First-principles data

Compound  System  Method  Remark  Result
the gas-phase reaction Ir(thd)(cod) → Ir(thd) + cod  cod: 1,5-cyclooctadiene, thd: 2,2,6,6-tetramethyl-3,5-heptanedionato  a collision-limit estimate on ωB97M-V//PBE0-D3(BJ)  not checked against measurements  upper limit of log10 k∞ (k∞ in s⁻¹) at 200 °C -32.0; upper limit of log10 k∞ (k∞ in s⁻¹) at 300 °C -22.7; upper limit of log10 k∞ (k∞ in s⁻¹) at 400 °C -16.2
gas-phase reaction Mg(hfac)2 → Mg(hfac) + hfac  hfac: hexafluoroacetylacetonato  a collision-limit estimate on ωB97M(2)//PBE0-D3(BJ)  not checked against measurements  upper limit of log10 k∞ (k∞ in s⁻¹) at 200 °C -37.8; upper limit of log10 k∞ (k∞ in s⁻¹) at 300 °C -27.4; upper limit of log10 k∞ (k∞ in s⁻¹) at 400 °C -20.1
gas-phase reaction VO(NMe2)3 → VO(NMe2)2 + NMe2  -  a collision-limit estimate on ωB97M(2)//PBE0-D3(BJ)  not checked against measurements  upper limit of log10 k∞ (k∞ in s⁻¹) at 200 °C -13.9; upper limit of log10 k∞ (k∞ in s⁻¹) at 300 °C -8.0; upper limit of log10 k∞ (k∞ in s⁻¹) at 400 °C -3.8
gas-phase reaction SbCl3(NH3) → SbCl3 + NH3  -  a collision-limit estimate on ωB97M(2)//PBE0-D3(BJ)  not checked against measurements; at the collision or kT/h limit  upper limit of log10 k∞ (k∞ in s⁻¹) at 400 °C 13.1